HSE06 gives ScIrGa [Pnma] (remark: doubtful: it includes the strain energy of another functional's geometry) a formation enthalpy of -0.99 eV atom⁻¹.